Calculated properties

Within r2SCAN+rVV10, C2H2O4 (P21/c) is found to have a mean Bader atomic volume of carbon of 4.2 Å3, a mean Bader atomic volume of hydrogen of 1.3 Å3 and a mean Bader atomic volume of oxygen of 15.1 Å3.